Simulation summary

compound  space group  system  method  result  experimental value
TiTaO3  Pmmn  -  r2SCAN+U  mean atomic volume 11.5 Å³ per atom  -
Ti8C  Fm-3m  -  r²SCAN  crystal density 4.54 g/cm3; formation energy with respect to competing phases 96 meV/atom; cohesive energy of the solid 5.16 eV atom⁻¹; N(E_F) 0.72 per eV per atom  -
VO2(M1)  P21/c  no spin  r2SCAN+U+rVV10  formation enthalpy -2.36 eV atom⁻¹  V2O4 (P21/c): formation enthalpy = -342 kcal/mol (298 K)
Pa2ZnSi2  P4/mbm  (110) surface  r²SCAN  surface energy 1.57 J/m^2  -